PBEsol run on Ag3Al2Cu3 in Pmm2 finished: density of states within about 0.2 eV of the Fermi energy = 0.322 states/eV per atom
SCAN run on Al2CoNi in Pmm2, +1% uniaxial deformation along [001] finished: density of states within about 0.2 eV of the Fermi energy = 0.523 states/eV per atom, average band velocity magnitude at EF = 3.609 10⁵ m/s